Within DFT (LDA), AlAuTe₂ (I4̄2d) (remark: doubtful: the gap is so narrow that the bands may be inverted) is found to have an electron effective mass of 0.04 m0.
MgAl2SnO6 (R3) was studied in hybrid DFT (HSE06), where its theoretical direct band gap equals 5.228 eV.